DFT results

* AgPtSbS3 (P212121, orthorhombic): r2SCAN meta-GGA average Ag Bader charge 0.44 e, average Pt Bader charge 0.23 e, average Sb Bader charge 1.22 e, average S Bader charge -0.63 e
* ordered VIrGe0.5Si0.5 (Pm, monoclinic): r2SCAN meta-GGA average V Bader charge 1.31 e, average Ir Bader charge -1.71 e, average Ge Bader charge 0.16 e, average Si Bader charge 0.65 e
* MnFeAs (P-62m): r2SCAN meta-GGA average Mn Bader charge 0.82 e, average Fe Bader charge 0.27 e, average As Bader charge -1.09 e
* CsNaThCl6 (P-31c): r2SCAN+rVV10 average Cs Bader charge 0.90 e, average Na Bader charge 0.88 e, average Th Bader charge 2.63 e, average Cl Bader charge -0.74 e